DFT results

We ran DFT-r2SCAN on tetragonal CdS4Y2 in I-4m2, No. 119 and found that its calculated density is 4.30 g/cc, its energy above the convex hull of competing phases is 52 meV per atom and its cohesive energy is 4.92 eV atom⁻¹. In experiments on CdS4Y2 (spinel, Fd-3m), the density is 3.94 g/cm³ (calculated from X-ray cell).

When InC in P-3m1 is calculated with r2SCAN+rVV10, the volume is 23.3 A^3/atom.

We ran DFT-r2SCAN on orthorhombic Se4Sr2Zr in Pbam, No. 55 and found that its calculated density is 4.83 g/cc, its energy above the convex hull of competing phases is 35 meV per atom and its cohesive energy is 4.77 eV atom⁻¹.

When trigonal Ag2O5SbSc in P3, No. 143 is calculated with r2SCAN+rVV10, the calculated density is 6.22 g/cc, the energy above the convex hull of competing phases is 42 meV per atom, the cohesive energy is 4.83 eV atom⁻¹ and the density of states at the Fermi level is 0.06 per eV per atom.

When orthorhombic Al2S3 in Pnma, No. 62 is calculated with DFT-r2SCAN, the bulk modulus K is 48 GPa.

When TaVWCrAgAl in P4mm is calculated with DFT-r2SCAN, the magnetic moment per atom is 0.02 μB per atom.

When rhombohedral Ca3IrLiO6 in R-3c, No. 167 is calculated with DFT-HSE06, the calculated bandgap energy is 1.47 eV.

When Zn2ZrO4 in Pc is calculated with DFT-r2SCAN, the calculated minimum direct band gap is 1.79 eV.

We ran DFT-HSE06 on trigonal Ba4Ir3O18Sr2Ta3 in P-3m1, No. 164 and found that its calculated bandgap energy is 3.32 eV.

We ran r2SCAN+rVV10 on triclinic HgO6Sc2Si in P-1, No. 2 and found that its calculated density is 5.89 g/cc and its cohesive energy is 6.05 eV atom⁻¹.

When cubic CuFe3O6 in Ia-3, No. 206 is calculated with r2SCAN+U, the calculated density is 5.29 g/cc and the energy above the convex hull of competing phases is 46 meV per atom.

When tetragonal CrNb5O6 in I4/mmm, No. 139 is calculated with DFT-r2SCAN, the largest local moment is 2.04 μ_B, the volume magnetization μ_0M is 0.00 T, the magnitude of the spin polarisation P at the Fermi energy is 0.00 % and the energy by which FM order is favored over the best competing order is -7.5 meV per magnetic atom.